crystal & symmetry & case & theory & remark & surface energy [J/m2] \\
\hline
PtTl$_2$ & #140 & (3 0 1) surface plane & r²SCAN & perhaps lowered by a distortion & 0.44 \\
Hf$_3$Cu$_4$Si$_4$ & #71 & (1 1 0) surface plane & r²SCAN & - & 1.73 \\